Calculated properties

amorphous In-Ga-Zn oxide (In:Ga:Zn = 1:4:1), O atom (bonded to 1 In, 1 Ga and 1 Zn; 2.89 Å from the defect) at an O vacancy (charge 0; the missing O was bonded to 1 In, 1 Ga and 2 Zn; nearest metals Zn at 1.7 Å, In at 1.7 Å, Zn at 1.8 Å, Ga at 2.4 Å and Ga at 3.6 Å) | r²SCAN (remark: such values missed their lab check; a learned potential made the glass) | NQCC C_Q for ¹⁷O 4.19 MHz | EFG asymmetry parameter η 0.74
amorphous In-Ga-Zn oxide (In:Ga:Zn = 1:3:6), O atom (bonded to 3 In and 1 Zn; 2.60 Å from the defect) at interstitial H (charge +1; as a hydroxyl; nearest metals Ga at 2.5 Å, Zn at 2.6 Å, In at 3.0 Å, Zn at 3.0 Å and Zn at 3.1 Å) | r²SCAN (remark: such values missed their lab check; a learned potential made the glass) | NQCC C_Q for ¹⁷O 3.62 MHz | EFG asymmetry parameter η 0.56